DFT results

r2SCAN+rVV10 gives Ba3V4S13 [C2/c] an electron band mass of 17.00 m₀.